We ran HSE on a La-on-Hf substitution adjacent to a W-on-Hf substitution in monoclinic HfO$_2$ (charge -2, spin 3/2, about C1 symmetry, nucleus: W with 6 O at 2.03 to 2.20 Å, part of the defect and with the most spin) (remark: transition-metal guests' couplings missed their lab check; much of the isotropic part may be the PAW potential's error; the PAW potential made test molecules' isotropic parts too large; the orbital term is left out, and may be large; the isotropic part lacks core polarization; in a test radical the isotropic part was over 25% off the all-electron value) and found that its ¹⁸³W isotropic hyperfine coupling constant is -171 MHz.

We ran r²SCAN on a Si dangling bond (backed by three Si) with Al in place of the Si near the interface of SiO2 on Si0.75Ge0.25(001) strained to Si (depth in Si$_{0.75}$Ge$_{0.25}$ = 0.8 Å, relative to interface 2) (remark: one site in one model; shallow levels aren't counted) and found that its stable charge from the valence band maximum to the conduction band minimum of Si$_{0.75}$Ge$_{0.25}$ is 0.00 e.

When the gas-phase insertion pathway from PtCl₂(CO)₂ + SiHCl to Pt(SiHCl₂)Cl(CO)₂ is calculated with ωB97X-D3(BJ), the length of the reacting Pt–Cl bond in the first reactant is 2.28 angstrom, the Mayer bond order of the reacting Pt-Cl bond in the first reactant is 0.81 and the Hirshfeld charge of Pt in the first reactant is 0.33 e.

We ran PBE0-D4//rev-vdW-DF2 on gaseous GaC9F6H16NO2 in the saturated vapor over solid Ga2(C7H10F6NO2)2(Me)4 (C7H10F6NO2 has SMILES COCCNCC([O-])(C(F)(F)F)C(F)(F)F) (molecular crystal, space group P21/c, 2 formula units per primitive cell, hypothetical packing copied from the In analogue) (remark: the same calculation in rev-vdW-DF2 missed its lab check on differences between like compounds; melting and decomposition are ignored; this method overstates metal-organics' vapor pressures, on average over tenfold; the molecule's bonds changed as the crystal relaxed, so its structure may be wrong; the molecule's bonding changes as it leaves the crystal) and found that its mole fraction at the temperature giving a vapor pressure of 1 Torr is 1.

We ran r2SCAN with HSE06 band edges on Bi on Al's site in rhombohedral LaAlO3 [R-3c] and found that its ZPL position for hole capture by a center of charge 0 is 2.88 eV, its relaxation energy E$_{rel}$ (hole capture, initial charge 0) is 0.94 eV, its average phonon energy for hole capture in charge state 0 is 82 meV, its lower-bound Huang-Rhys factor for capture of a hole by the defect with charge 0 is 11.4, its classical barrier ΔE$_b$ for non-radiative hole capture in the 0 charge state is 1.01 eV and its luminescence band width at room temperature for capture of a hole by the defect with charge 0 is 0.68 eV.

We ran r²SCAN on an In atom (bonded to 6 O; 3.13 Å from the defect) at an O vacancy (charge +2; the missing O was bonded to 4 In; nearest metals In at 2.1 Å, In at 2.4 Å, In at 2.6 Å, In at 3.1 Å and In at 3.1 Å) in In-Zn-O in the amorphous phase (In:Zn at. ratio 5:1) (remark: not checked against measurements; a learned potential made the glass; without the cell's charged background, about 0.2 eV higher per unit of positive charge; with the core hole its sign may differ) and found that its initial-state In 1s core-level binding energy shift relative to the In average in the defect-free film is -0.22 eV and its In 1s BE shift (initial state only, same atom, defective minus pristine) is -0.04 eV.

We ran RPBE on Cu on the Mo site at the tetragonal MoSi$_2$(110)/Ti(0001) coincidence interface (0.71 nm² of interface per solute atom, supercell with 4:9 surface cells, rotation angle 0.1°, in-plane strains in Ti of 2.8% and 2.5%) (remark: the same calculation in r2SCAN missed its lab check; an idealized interface, with no sites tried inside the Ti; the conductor would break within itself first) and found that its Rice-Wang change in work of separation per solute atom, solute on the MoSi$_2$ fracture surface (negative if embrittling) is -0.42 eV.

When the reaction Rh(EtCp)(cod)* → Rh(cyclo[C(CHCH3)CHCHCHCH])(cod)* + H* on Rh(211) precovered with 7.9 O per nm² (1.78 nm² cell, cod: 1,5-cyclooctadiene) is calculated with optB88-vdW//rev-vdW-DF2 (remark: the same calculation in rev-vdW-DF2 missed its lab check on clean surfaces' barriers; the barrier may be too high, as the path starts above the reactants' lowest state; the surface itself rearranges; the layer rearranges into a higher form than its reference, and a lower one may exist), the forward activation barrier from the adsorbed reactant is 1.52 eV.

When the etch step *Ga + *SbH2 + HBr(g) → *Ga-Br + SbH3(g) (HBr turning SbH2 into SbH3; once the site has reacted with 2 HBr) on clean GaSb(110) surface (in-plane cell area of 1.58 nm²) is calculated with r2SCAN+rVV10 (remark: its k-points omit Γ, so the gap may be too wide), the E$_{HOMO}$ (slab, before reaction, vs. vacuum) is -5.47 eV, the lowest unoccupied level of the slab relative to the vacuum level before reaction is -4.16 eV, the highest occupied orbital energy ε$_{HOMO}$ of the slab relative to E$_{vac}$ (post-step, any volatile product removed) is -5.75 eV and the lowest unoccupied energy level of the slab relative to vacuum after the reaction step and removal of any gaseous product is -4.50 eV.

We ran PBEsol on HSE06 geometries on Cl on O's site next to a vacancy of O in monoclinic ZrO2 [P21/c] (charge 0, spin 1/2, on the O site with 3 Zr at a mean 2.09 Å and the O site with 3 Zr at a mean 2.09 Å, about C1 symmetry, nucleus: Zr with 7 O at 2.06 to 2.25 Å, 3.36 Å from the atom with the most spin) and found that its site spin magnetisation (Voronoi-cell integration) is 0.029 electrons.

When an O atom (neighbours Zn at 2.00 Å (which has 4 O), Zn at 2.00 Å (5 O), In at 2.08 Å (5 O), Ga at 2.15 Å (5 O)) in non-crystalline In–Ga–Zn oxide with [In]:[Ga]:[Zn] = 1:1:4 (defect-free, melt-quenched sample 6, broadened by 1 eV, energy scale aligned to the experimental peak of ZnO) is calculated with r2SCAN with a full core hole (remark: not checked against measurements; a learned potential made the glass), the O K-edge absorption intensity at the top of peak 1 of 2 (as a cross section) is 0.99 Mb and the O K-edge XAS intensity at the top of peak 2 of 2 (as a cross section) is 0.60 Mb.

When Al on Zr's site next to W on Hf's site in HfZrO4 [Pc] (polar orthorhombic phase, Hf and Zr in alternate (001) planes, charge -1, spin 1, about C1 symmetry, nucleus: Zr with 7 O at 2.04 to 2.28 Å, 3.46 Å from the atom with the most spin) is calculated with DD-PBE0 on HSE06 geometries (remark: hardly checked against measurements for such a metal; the isotropic part is numerically unsure by about 3 MHz; the isotropic part lacks core polarization), the isotropic hyperfine parameter a for zirconium-91 is -6.96 MHz.

When an ordered monolayer of the sulfonic acid C8H18O3S (R-SO3H → RSO3* + ½ H2, R = octyl) on clean RuAl(110) surface (3.19 molecules/nm², 2 per cell) is calculated with r2SCAN+rVV10 on rev-vdW-DF2 geometries (remark: this kind of calculation missed its lab check; r2SCAN+rVV10's magnetism here may be an artefact; such changes were mostly too negative), the ΔWF upon coating is -2.17 eV.

When wurtzite AlN with Y on 8.33% of the cation sites ((0001) film at 0% biaxial strain, one quasi-random Al44Y4N48 cell, uniform polarization reversal through the layered hexagonal structure) is calculated with LDA (remark: the same calculation in r2SCAN+rVV10 missed its lab check; real films switch at far lower fields), the forward-switching intrinsic E$_c$, from the steepest gradient of the energy–polarization path is 33.5 MV/cm and the homogeneous-switching coercive field from the path's steepest slope, backward is 33.5 MV/cm.

We ran HSE on Ni on Y's site in cubic Y2O3 [Ia-3] (on the Y site with 6 O neighbours at a mean 2.28 Å, net spin 1 μB at charge +2 and 0 μB at charge +1, in a metastable form at charge +2) (remark: the same atoms are lower as another defect) and found that its ΔQ (+2/+1) is 2.84 amu^½ Å and its peak atomic displacement for the +2/+1 charge-state pair is 0.19 angstrom.

When an ordered monolayer of the carboxylic acid C7H6O2 (R-COOH → RCOO* + ½ H2, R = phenyl) on uncoated beta-Mo$_2$N(001) (3.69 molecules/nm², 2 per cell) is calculated with r2SCAN+rVV10 on rev-vdW-DF2 geometries (remark: this kind of calculation missed its lab check; r2SCAN+rVV10's magnetism here may be an artefact; such changes were mostly too negative), the ΔWF upon coating is -0.92 eV.

We ran LDA on wurtzite GaN co-doped with Li (12.5% of cation sites) and Hf (25% of cation sites) (zero stress, one Ga$_{30}$Hf$_{12}$Li$_6$N$_{48}$ SQS supercell, best unconstrained minimum-energy path found for switching 48 f.u.) (remark: not checked against measurements) and found that its activation barrier for ferroelectric switching is 67.3 meV per formula unit.

When amorphous InGaZnO$_4$ with one O atom replaced by F (O site, d(O–In) = 2.06, 2.21, 2.24 Å and d(O–Zn) = 2.16 Å in the defect-free structure) is calculated with HISS (remark: a learned potential made the glass; not checked against measurements; one site in one model), the Fermi level, counted upwards from the conduction band minimum, at which the ion takes two electrons and parts into a neutral O vacancy and a distant ion (charge +1) is -0.09 eV.

We ran r2SCAN with HSE06 band edges on Mg on Al's site in luzonite Ga3AlAs4 [P-43m] (an ordered alloy, in the growth that favours it most, with chemical potentials relative to the elements of -1.28 eV for Mg and -1.19 eV for Al) (remark: not checked against measurements) and found that its ΔE$_f$(q = -1) with the Fermi energy at the VBM is 1.22 eV and its formation energy with the Fermi level at midgap is 0.39 eV.

We ran HSE on Si on P's site in zinc-blende GaP [F-43m] (charge 0, spin 1/2, about Cs symmetry, nucleus: Si with 4 Ga at 2.36 to 2.45 Å, part of the defect and with the most spin) (remark: probably depends on the cell's size; sensitive to the k-mesh) and found that its site spin magnetisation (Voronoi-cell integration) is 0.218 electrons, its spin-up minus spin-down s occupation in the atom's PAW sphere is 0.002 electrons, its p contribution to the site's PAW-sphere spin magnetisation is 0.092 electrons and its atomic d spin population ρ$_d$ (PAW sphere) is 0.003 electrons.

We ran r2SCAN ΔSCF on an O atom (neighbours Zn at 1.95 Å (which has 4 O), Zn at 2.12 Å (4 O), In at 2.19 Å (5 O), In at 2.35 Å (6 O); 2.2 Å from the defect) at an O vacancy (charge +2; the missing O was bonded to 1 In and 4 Zn; nearest metals Zn at 2.0 Å, Zn at 2.1 Å, Zn at 2.3 Å, In at 2.4 Å and Zn at 3.0 Å) in In-Zn-O in the amorphous phase (In:Zn at. ratio 1:3) (remark: not checked against measurements; a learned potential made the glass; includes a lasting rearrangement of the glass; without the cell's charged background, about 0.2 eV higher per unit of positive charge) and found that its O 1s XPS binding energy shift vs. the mean over O atoms in the defect-free film is 0.07 eV.

We ran r²SCAN on an O atom (bonded to 2 In and 1 Ga at 1.84 to 2.33 Å) in non-crystalline In–Ga–Zn oxide with [In]:[Ga]:[Zn] = 1:4:1 (pristine structure from quench run 5) (remark: such values missed their lab check; a learned potential made the glass) and found that its C_Q(¹⁷O) is 4.68 MHz and its electric field gradient asymmetry parameter is 0.68.

We ran HSE on V_O near the orthorhombic HfO$_2$(100)/amorphous Al$_2$O$_3$ interface (0.1 Å from interface 2 on the o-HfO$_2$ side, site with 1 Al and 2 Hf neighbours) (remark: one site in one model; this method missed its lab check) and found that its U_eff = E(q+1) + E(q−1) − 2E(q) at q = +1 is -0.73 eV and its U_eff = E(q+1) + E(q−1) − 2E(q) at q = 0 is 1.64 eV.

When a Zn atom (with a share of the trapped electrons; neighbours O at 1.94 and 2.06 Å; nearest metal Zn at 2.43 Å; 2.04 Å from the defect) at interstitial H (charge -1; as a hydroxyl; nearest metals Zn at 2.0 Å, Zn at 2.3 Å, Zn at 2.5 Å, Zn at 2.5 Å and Zn at 2.8 Å) in In-Zn-O in the amorphous phase (In:Zn at. ratio 1:5) is calculated with r2SCAN ΔSCF (remark: not checked against measurements; a learned potential made the glass; it may ionize in a larger cell; metals trap two of the electrons, and in HSE06 such forms are almost never as stable as charge +1; without the cell's charged background, about 0.2 eV higher per unit of positive charge), the Zn 2p XPS binding energy shift vs. the mean over Zn atoms in the defect-free film is 0.48 eV.